First-principles data

We ran r²SCAN on an O atom (bonded to 1 In, 1 Ga and 1 Zn; 3.73 Å from the defect) at an O vacancy (charge 0; the missing O was bonded to 1 In and 3 Zn; nearest metals In at 1.5 Å, Zn at 2.0 Å, Zn at 2.1 Å, Zn at 2.2 Å and Ga at 3.9 Å) in amorphous InGaZnO4 (remark: such values missed their lab check; a learned potential made the glass) and found that its quadrupole coupling C_Q of ¹⁷O is 3.49 MHz and its field-gradient asymmetry η is 0.59.